PBEsol gives the band of the Si-O stretch of OH bonded to Si (mixed with the motion of the slab's own bonds; one mode per cell) at the reacting site after the step O-H* + Ru(EtCp)(dmpd) → O-Ru(EtCp)* + Hdmpd (dmpd = 2,4-dimethylpentadienyl) on α-cristobalite SiO2(101) surface with 4.9 single silanol groups per nm² (A_cell = 1.6 nm²) (remark: the product may have lower forms) a mean length of the bonds involved in the stretch of 1.639 Å.

rev-vdW-DF2 predicts that the band of the Si-N stretch of NH2 bonded to Si (mixed with the motion of the slab's own bonds; 4 modes per cell) on Si(100)-(2×1), with one NH2 and one H on each dimer, and every NH2 on the same side of the row (1.2 nm² cell) has a mean length of the bonds involved in the stretch of 1.758 Å.